Calculated properties

r2SCAN run on a-InGaZnO (In:Ga:Zn = 2:3:1), Ga atom (bonded to 5 O at 1.83 to 2.11 Å), defect-free, quenched sample 7 (remark: such values missed their lab check; a learned potential made the glass) finished: ⁷¹Ga C_Q = 13.4 MHz, EFG asymmetry parameter η = 0.80
optB88-vdW//rev-vdW-DF2 run on dissociation of adsorbed TiI4 into adsorbed TiI3 and I on the Ti-covered, Al-terminated Al3Ti(110) surface (17.9 Ti nm⁻²), 1.4 nm² cell (remark: the same calculation in rev-vdW-DF2 missed its lab check on clean surfaces' barriers; the program warned about an electronic state; it may split as it lands) finished: forward activation barrier from the adsorbed reactant = 0.02 eV
r2SCAN run on a-InGaZnO4, Zn atom (neighbours O at 1.94, 2.01 and 2.03 Å; H at 1.77 Å; nearest metal Zn at 3.10 Å; 1.77 Å from the defect) at an O vacancy holding one H (charge 0; as H on metal; the missing O was bonded to 1 Ga and 3 Zn; nearest metals Zn at 1.7 Å, Zn at 1.9 Å, Ga at 2.1 Å, Zn at 2.2 Å and In at 3.4 Å) (remark: a learned potential made the glass; it may ionize in a larger cell; this form is never the stable one in HSE06) finished: l = 0 component of the spin population in the atom's PAW augmentation sphere = 0.005 electrons, p component of the local spin magnetization in the PAW sphere = 0.009 electrons, local d spin magnetization in the PAW sphere = 0.010 electrons
harmonic transition-state theory on optB88-vdW//rev-vdW-DF2 run on the reaction Al(CH3)* + H* → Al* + CH4* on Al-terminated Ni2Al3(10-11) (remark: the same calculation in rev-vdW-DF2 missed its lab check on barriers) finished: log10(k_f/s⁻¹) at 200 °C, per site at unit coverages = -7.3, log10(k_f/s⁻¹) at 300 °C, per site at unit coverages = -3.8, log10(k_f/s⁻¹) at 400 °C, per site at unit coverages = -1.3, log10 of the reverse rate constant in s⁻¹ at 300 °C, per site at unit coverages = -2.0
rev-vdW-DF2 run on HF adsorbed on F-precovered (8.9 nm⁻²) Si-terminated Mo3Si(110), 1.35 nm² cell (remark: this method missed its lab check on clean surfaces; the surface itself rearranges) finished: adsorption energy E_ads (negative = bound) = -0.88 eV
rev-vdW-DF2//r2SCAN+rVV10 run on hydroxylated monoclinic ZrO2(-111), with 4.5 bridging OH per nm², reaction O-H* + AlCl3 → O-AlCl2* + HCl (first ligand exchange), 1.33 nm² cell (remark: not checked against measurements) finished: reaction energy with reactants and products at infinite separation = -1.91 eV
HSE06-D3//r2SCAN+rVV10 run on SiH2Cl2 adsorbed on AlN(10-10) with one NH2 on each top Al and one H on each top N, coverage 1.08 per nm², intact (remark: not checked against measurements; partly dissociated, with a bond stretched by over 18%) finished: adsorption energy (negative if bound) = -1.29 eV
LAK on r2SCAN geometries run on amorphous oxide of In and Ga in the atomic ratio 2:1, O atom (bonded to 1 In and 2 Ga; 3.13 Å from the defect) at an O vacancy (charge 0; the missing O was bonded to 2 In and 1 Ga; nearest metals In at 1.9 Å, In at 2.1 Å, Ga at 2.2 Å, In at 3.6 Å and In at 3.6 Å) (remark: such values missed their lab check; a learned potential made the glass; it may ionize in a larger cell) finished: ¹⁷O quadrupolar coupling constant C_Q = 5.72 MHz
r2SCAN+rVV10 run on TaCl5 on aminated m-HfO2(001) (3.8 bridging NH2 and 3.8 bridging OH per nm²), coverage 0.95 per nm², intact (remark: partly dissociated, with a bond stretched by over 18%; the surface is metastable, as it has a lower form) finished: length of the shortest adsorbate-to-surface Cl-Hf bond = 2.64 Å, length of the shortest adsorbate-to-surface Ta-N bond = 2.30 Å, length of the shortest adsorbate-to-surface Ta-O bond = 1.96 Å, minimum H-bond length, surface O-H···Cl (H···acceptor distance) = 2.31 Å, largest Δd(Ta-Cl) on adsorption = 0.429 Å
PBEsol with a finer k-mesh on r2SCAN+rVV10 geometries run on orthorhombic (Pca2_1) Hf0.5Zr0.5O2(001) ferroelectric capacitor with Zr-terminated ZrB2(0001) electrodes at zero bias, 8 cation planes thick, ordered alloy, AlB2-type ZrB2 strained to fit the film, abrupt single-domain model, polarization counted from cubic fluorite, polarized from bottom to top, with one O moved from the film's outermost layer into the electrode at the bottom interface, one per 79 Å², neutral cell (remark: the same calculation in r2SCAN+rVV10 missed its lab check; the film became distorted at an interface) finished: energy to transfer that O atom into the electrode = 7.59 eV
ωB97X-D3(BJ) run on the gas-phase ligand exchange Si(OCH3)4 + SiH3N(CH3)2 → Si(N(CH3)2)(OCH3)3 + SiH3OCH3 finished: ΔS_TS (298 K, 1 bar, singlet, step 1 of 2, vs. separated reactants) = -239.7 J/(mol K), ΔZPVE (TS minus isolated reactants, singlet PES, step 1 of 2) = 13.4 kJ/mol
r2SCAN+rVV10 run on bare beta-Ga2O3(010), ligand transfer O* + NbCl5 → O-NbCl4* + Cl*, which hands Cl to a top Ga atom (originally bonded to 3 O), 1.37 nm² cell (remark: not checked against measurements; the surface is metastable, as it has a lower form) finished: reactant adsorption energy before reaction (negative means binding) = -3.64 eV
r2SCAN+rVV10 run on Si0.5Ge0.5(100)-2×1 capped with one F per dimer atom, etch step F(g) → F (on the site's own Ge), with the surface's Ge-Si and Ge-F parted, and Si-F formed (the first reaction of F• near the Ge-Si back bond of (*Si)GeF3; once the site has reacted with 2 F2), at a site where one Ge atom starts bonded to F at 1.70, F at 1.75, F at 1.75, F at 2.28, Si at 2.37 Å, 1.22 nm² cell (remark: one random arrangement of the alloy) finished: length of the newly formed Ge-F bond in the product = 1.70 Å
HSE06 run on hexagonal GaN, substitutional Re on the Ga site, charge +2, spin 1, about C3v symmetry, nucleus: N with 4 Ga at 1.93 to 1.96 Å, 3.77 Å from the atom with the most spin, mean of 6 alike (remark: the sign means little, as η is near 1) finished: ¹⁴N nuclear quadrupole coupling constant = -0.18 MHz, EFG asymmetry parameter η = 0.91
rev-vdW-DF2 run on adsorbed O3 on Ru(10-15) bearing 2.2 preadsorbed trimethylenemethane (tmm) units per nm², 1.35 nm² cell, tmm: trimethylenemethane (remark: this method missed its lab check on clean surfaces; an adsorbed state may be short-lived; it may split as it lands; the layer has a lower arrangement that the search missed; the search may have missed a lower arrangement of the layer) finished: adsorption energy E_ads (negative = bound) = -4.26 eV
LDA run on La-doped monoclinic ZrO2 (P21/c) with La on 6.25% of cation sites and charge-compensating vacancies on 1.56% of O sites, clamped to the polar phase's (111) plane at +2% biaxial strain, in its own lowest orientation, one quasi-random Zr30La2O63 cell (remark: not checked against measurements) finished: film energy relative to the polar orthorhombic phase (Pca2_1) film = -3.1 meV per formula unit
optB88-vdW//rev-vdW-DF2 run on the reaction Ni(tmeda)Cl2* → Ni(CH3N(CH2)CH2CH2N(CH3)CH3)Cl2* + H* on Ni/Si-terminated NiSi(111) precovered with 5.2 Cl per nm², 1.54 nm² cell, tmeda: tetramethylethylenediamine (remark: the same calculation in rev-vdW-DF2 missed its lab check on clean surfaces' barriers; the layer rearranges into a higher form than its reference, and a lower one may exist; the search may have missed a lower arrangement of the layer; it binds differently on the clean surface) finished: ΔE_a,app (covered − clean), with gas-phase reference states = 1.22 eV
r2SCAN run on HfSiO4 [I4_1/amd], substitutional Ti on the Hf site, net spin 1 μB at charge -1 and 2 μB at charge -2 (remark: such energies were too low in their lab check) finished: vertical optical ionization energy, electron to the conduction band, initial charge state -2 = 1.44 eV, vertical luminescence energy for valence-band hole capture, initial defect charge -2 = 4.55 eV
HSE06 run on C [Fd-3m], substitutional Mn atom, charge +1, spin 1, about C3v symmetry finished: N↑ − N↓ summed over all C atoms = -0.26 electrons, N↑ − N↓ summed over all Mn atoms = 2.26 electrons
optB88-vdW//rev-vdW-DF2 run on Ni(CH2CHCH2)* → Ni* + CH2CHCH2* on the Si-terminated NiSi2(111) surface with 7.8 Si nm⁻² preadsorbed, 1.15 nm² cell (remark: the same calculation in rev-vdW-DF2 missed its lab check on clean surfaces' barriers; the saddle has no imaginary mode on a rigid slab; DFT didn't follow the whole path; the clean surface's value is doubtful; it binds differently on the clean surface) finished: ΔE_a,app (covered − clean), with gas-phase reference states = 0.54 eV
binary-encounter-Bethe (BEB) theory on G0W0 levels//ωB97X-D3(BJ) run on gaseous SiH3F, name: fluorosilane (remark: not checked against measurements) finished: total electron-impact ionization cross section at 15 eV = 0.308 Å², total electron-impact ionization cross section at 20 eV = 1.33 Å², total electron-impact ionization cross section at 30 eV = 3.09 Å², total electron-impact ionization cross section at 50 eV = 4.57 Å², total electron-impact ionization cross section at 70 eV = 4.98 Å², total electron-impact ionization cross section at 100 eV = 4.97 Å²
ωB97M-V/SMD//B3LYP-D4 run on second intermediate in Si–O bond cleavage of Si(OSiH3)2F-OSiH3 (SiO2 cluster model) by H2SO4 in water, 3 further explicit waters, etchant at 1 mol/L, its parts already together, associative path; at this point: adduct finished: Wiberg bond index of the Si–O bond to the leaving group = 0.42
PBEsol run on rock-salt MgO:(Li,F) with 2 Li_Mg and 2 F_O in 16 formula units, lowest arrangement found, stress-free, space group Fmmm (remark: not checked against measurements) finished: wavenumber of the lowest-lying optic mode at the Brillouin-zone centre (32-atom cell, no LO–TO splitting) = 225 1/cm, highest Γ-point optical phonon frequency (32-atom cell, without LO-TO splitting) = 591 1/cm
RPBE run on pristine fcc Cu, pulled normal to (221) at 0 K with the lateral lattice held and no shear, in its smallest cell, which allows no slip, tension positive finished: normal stress at 30% strain = 17.0 GPa, normal stress at 33% strain = 16.4 GPa
r2SCAN run on diamond cubic Si [Fd-3m], Na interstitial, charge +1, Td symmetry, local vibrational mode: the only one, mostly of atoms other than the defect's Na, 3-fold degenerate (remark: may depend on the cell's size and k-points) finished: proportion of the vibrational mode's kinetic energy localised on the sodium of the defect = 0.05, fractional contribution of a nearby silicon atom to the kinetic energy of the mode (3rd highest of 4 such contributions) = 0.04, fraction of the mode's kinetic energy on a nearby Si atom (4th largest contribution among 4 such atoms) = 0.04
rev-vdW-DF2 run on subsurface interstitial H under the stepped Rh(211) surface, the most weakly bound atom of an adsorbed layer of 15.5 H atoms/nm² (11 per cell), with the others left on the surface, most stable site 2.15 to 4.3 Å deep finished: max. host atom displacement (combined effect of all H in the cell) = 0.11 Å, elastic energy stored in the cell's host lattice by all its hydrogen atoms = 0.32 eV
r2SCAN + T-matrix and Boltzmann transport run on sapphire (Al2O3), substitutional Bi on the Al site, charge +2, no free-carrier scattering, 1e20 defects/cm³, averaged over directions (remark: this method missed its lab check on dopants that give free carriers; the defect's scattering is probably a little low; may not be converged in the phonon mesh) finished: lattice contribution to the thermal conductivity at 200 K = 36.5 W/m-K, lattice contribution to the thermal conductivity at 400 K = 19.2 W/m-K, lattice contribution to the thermal conductivity at 600 K = 13.6 W/m-K
HISS run on V_OH defect (one H inside an O vacancy) in a-In-W-Zn-O with In:W:Zn = 3:1:2, 12 sampled sites that can trap electrons, Fermi level at the conduction band minimum (remark: a learned potential made the glass; not checked against measurements; single trapped electrons weren't searched, and may be lower in hybrids) finished: fraction of sites with stable charge state -1 = 67 %, fraction of sites with stable charge state +1 = 33 %
HSE06 run on O vacancy with 2 N in place of 2 O beside it near the interface of Al2O3 on cation-terminated In0.5Ga0.5As(001), 0.1 Å into the In0.5Ga0.5As from interface 1, the upper cation-terminated (001) face of In0.5Ga0.5As against Al2O3 (remark: one site in one model; this method missed its lab check) finished: isotropic 14N hyperfine splitting constant of the atom bearing the most spin density, in the +1 charge state = 30.5 MHz
HISS run on Cl-decorated regular C-C bond near the interface of SiO2 on polar 4H-SiC faces, model 4, 1.1 Å into the 4H-SiC from interface 1, the Si face, (0001), of 4H-SiC against SiO2 (remark: one site in one model; the passivant doesn't stay bonded at the defect; the defect moves or rebonds away from this site; its depth differs with its charge; the same calculation in HSE06 missed its lab check) finished: E_t − E_v (+1/-1), 4H-SiC = 1.66 eV
HSE06 ΔSCF on r2SCAN geometries run on amorphous oxide of In and Zn in the atomic ratio 2:1, O atom (neighbours Zn at 1.97 Å (which has 4 O), In at 2.02 Å (5 O), Zn at 2.04 Å (5 O); 3.74 Å from the defect) at an O vacancy (charge 0; the missing O was bonded to 1 In and 3 Zn; nearest metals Zn at 1.9 Å, In at 2.2 Å, Zn at 2.3 Å, Zn at 2.3 Å and In at 3.3 Å) (remark: not checked against measurements; a learned potential made the glass; includes a lasting rearrangement of the glass) finished: O 1s chemical shift in binding energy, referenced to the average of all O sites in the defect-free film = -0.19 eV
rev-vdW-DF2 run on reaction of adsorbed Al(CH3)2 with adsorbed CuI to form adsorbed Al(CH3)2I and an adsorbed copper atom on Al/Cu-terminated η2-CuAl(001), with cell axes ordered b < c < a (remark: this method missed its lab check) finished: energy barrier measured from the isolated adsorbed reactants = 0.72 eV